Calculations on orthorhombic CoWB (Pnma) (compare: mixture) with PBEsol against the same mixture yield a PBEsol decomposition energy ΔE<sub>decomp</sub> (compound minus competing-phase mixture) of -67 meV per atom. With PBEsol against the same mixture, we obtain for cubic Zr<sub>8</sub>P<sub>7</sub> (Fm-3m) (compare: mixture) a PBEsol decomposition energy ΔE<sub>decomp</sub> (compound minus competing-phase mixture) of 96 meV per atom. With PBEsol against the same mixture, we obtain for hexagonal Sn<sub>3</sub>Ba (P6<sub>3</sub>/mmc) (compare: mixture) a PBEsol decomposition energy ΔE<sub>decomp</sub> (compound minus competing-phase mixture) of -53 meV per atom. Calculations on Mg6PdAl2 (P-62m) (compare: mixture) with PBEsol against the same mixture yield a PBEsol decomposition energy ΔE<sub>decomp</sub> (compound minus competing-phase mixture) of 60 meV per atom. With PBEsol against the same mixture, we obtain for Sr2Pd2GeP (P-6m2) (compare: mixture) a PBEsol decomposition energy ΔE<sub>decomp</sub> (compound minus competing-phase mixture) of 45 meV per atom. Calculations on cubic Nb<sub>2</sub>K<sub>2</sub>Si<sub>3</sub>O<sub>12</sub> (P2<sub>1</sub>3) (compare: mixture) with PBEsol against the same mixture yield a PBEsol decomposition energy ΔE<sub>decomp</sub> (compound minus competing-phase mixture) of 12 meV per atom. Calculations on tetragonal YC<sub>2</sub> (I4/mmm) (compare: mixture) with PBEsol against the same mixture yield a PBEsol decomposition energy ΔE<sub>decomp</sub> (compound minus competing-phase mixture) of 72 meV per atom. With PBEsol against the same mixture, we obtain for monoclinic MoNbSeS<sub>2</sub> (P2<sub>1</sub>/m) (compare: mixture) a PBEsol decomposition energy ΔE<sub>decomp</sub> (compound minus competing-phase mixture) of 44 meV per atom. With PBEsol against the same mixture, we obtain for tetragonal AuBa<sub>2</sub>Li<sub>6</sub> (P4mm) (compare: mixture) a PBEsol decomposition energy ΔE<sub>decomp</sub> (compound minus competing-phase mixture) of 35 meV per atom.